optB88-vdW gives HfV2SiC4 (P3m1) an electronic DOS in a window of about ±0.2 eV centered on the Fermi energy of 0.676 states/eV per atom.

r2SCAN+rVV10 predicts that MnTe4Ti (C2/m) (-1.6% (100) biaxial strain) has an electronic DOS in a window of about ±0.2 eV centered on the Fermi energy of 0.410 states/eV per atom, a spin polarization ratio near the Fermi energy of 56.86 %, a largest on-site spin moment of 3.666 μB, a strain energy per atom of 2.719 meV per atom and a mean in-plane normal stress in the tension-positive convention of -0.970 GPa.

DFT-PBEsol predicts that Al4As2GaInP4 (Cm) (+1.5% [001] uniaxial strain) has an electron band mass of 0.33 m_0.

DFT-PBEsol gives AlNZr3 (Cmcm) ((010)-plane biaxial strain: +1.6%, cell clamped out of plane) an electronic DOS in a window of about ±0.2 eV centered on the Fermi energy of 0.603 states/eV per atom, a strain energy per atom of 9.021 meV per atom and a mean in-plane normal stress in the tension-positive convention of 5.268 GPa.